DFT results

compound; space group; system; theory; remark; result
Na₂CsSbSe₄; I4̄2m; -; DFT (PBEsol); -; bulk modulus 18 GPa
NbAu2; P6/mmm; +2% biaxial strain in the (0001) plane; r2SCAN meta-GGA; doubtful; mean Fermi velocity 5.783 10⁵ m/s
GaInRh₄Fe₂; P4/mmm; -; DFT-LDA; -; energy of formation -0.28 eV/atom
Cs4Hg2AsSb; Amm2; on the lattice of Cs4Au2AsSb; DFT (PBEsol); -; density of states within about 0.2 eV of the Fermi level 0.643 states/eV per atom
CuPdCa₂P₂; P6̄m2; +2% equibiaxial strain in (0001); HSE06 hybrid DFT; -; density of states within about 0.2 eV of the Fermi level 0.151 states/eV per atom
C₆H₆N₂O₂Te; P1̄; -; DD-r2SCANH; -; calculated band gap 4.18 eV
ZnMg₂BN₃; P6₃/mmc; -2.25% equibiaxial strain in (0001); r2SCAN meta-GGA; -; "hole mass (harmonic mean over directions) 0.468 m_e; energy relative to the unstrained cell 11.17 meV/atom; mean in-plane stress, positive in tension -6.680 GPa"
Ga₂MgS₄; R3m; -; HSE06 hybrid DFT; -; calculated smallest direct gap 1.787 eV
InTlNa₂Br₄; P2/m; P2/m ordering, 62% unlike pairs; HSE06 hybrid DFT; -; calculated band gap 1.84 eV
CuP₂CrSe₆; C2; -; vdW-DF; -; largest spin moment on one atom 3.128 μB
KScBi2O6; R3; R3 order with 100% unlike pairs; HSE06 hybrid DFT; -; calculated band gap 1.56 eV
GaN₄; C2/m; -; HSE06 hybrid DFT; -; bulk modulus 145 GPa
Sn₃Mg₃Se₂Te₄; C2/m; +1% uniaxial strain parallel to [001]; HSE06 hybrid DFT; -; calculated smallest direct gap 0.826 eV
NbTa₃O₁₀; Cm; +1.6% (001) biaxial strain, out-of-plane dimension fixed; r2SCAN meta-GGA; -; "energy relative to the unstrained cell 12.38 meV/atom; mean in-plane stress, positive in tension 8.976 GPa"
Mo₃V₃Si₂; R32; -; r2SCAN meta-GGA; -; density of states within about 0.2 eV of the Fermi level 0.392 states/eV per atom
SrCsCO₃F; P6̄m2; -1% equibiaxial strain in (112̄0); TASK; doubtful; hole mass (harmonic mean over directions) 2.415 m_e